## glassy InGaZnO₄, Zn atom (bonded to 4 O at 1.92 to 2.04 Å), non-defective cell, melt-quench realization 3
LAK on r²SCAN geometries results
remark: such values missed their lab check; a learned potential made the glass
⁶⁷Zn NQCC (C_Q): 18.2 MHz